With r²SCAN, we obtain for VCr3Si8 in P4/mmm a net magnetic moment μ of 0.06 μB per atom. Calculations on BaSrHf2N4 in Cmc21 with r²SCAN yield a net magnetic moment μ of 0.00 μB per atom.